Simulation summary

1. trirutile zinc tantalate: r²SCAN E_f -2.8 eV per atom
2. In2Zn2MgO6 (No. 160), +2% equibiaxial strain in (11-20): MACE-MPA-0 (machine-learned potential) energy relative to the unstrained structure 5.508 meV/atom, mean biaxial stress (tension positive) 3.336 GPa
3. SnTiBa2O6 (No. 225): r²SCAN lowest optical phonon frequency at Γ (imaginary shown as negative) 126.4 cm⁻¹, Tr(κL)/3 at 300 K 8.305 W m-1 K-1, direction-averaged lattice contribution to the thermal conductivity at 300 K with every element isotopically pure 8.376 W m-1 K-1
4. GaFe3Ge2 (No. 65): LDA density of electronic states g(E) within roughly 0.4 eV on either side of the Fermi level 0.711 states/eV per atom, spin polarization around the Fermi energy -52.92 %, maximum local spin moment 1.524 μB
5. Zn2Ge2P3Sb (No. 5): PBEsol+D3 electron effective mass 0.08 m_0
6. WNbSbP (No. 44): PET-OMat-S (machine-learned potential) (remark: without LO-TO splitting) highest phonon wavenumber at q = 0 (without LO–TO splitting) 348 cm⁻¹
7. yttrium pyrogermanate (Y2Ge2O7) (No. 12): PBEsol (remark: without LO-TO splitting) highest phonon wavenumber at q = 0 (without LO–TO splitting) 934 cm⁻¹
8. TlCdP3O6 (No. 146): PBEsol incompressibility 39 GPa
9. AlGa6AsSb6 (No. 44): HISS+SOC theoretical smallest direct gap 1.179 eV, harmonic average of the effective mass of holes over crystal directions 0.122 m_0
10. CuAu2 (No. 139): PBEsol (remark: without LO-TO splitting) highest phonon wavenumber at q = 0 (without LO–TO splitting) 200 cm⁻¹
11. SiGe (No. 4), [100] axis strained by -3%, remaining dimensions unchanged: PBEsol lowest optical phonon frequency at Γ (imaginary shown as negative) 60.88 cm⁻¹, ⟨ε∞⟩ 29.37, zero-frequency electronic refractive index (directional average) 5.420
12. wolframite-type GaTaO4 (P2/c), -2.4% biaxial strain in the (001) plane: HSE06 (remark: without LO-TO splitting) highest phonon wavenumber at q = 0 (without LO–TO splitting) 884 cm⁻¹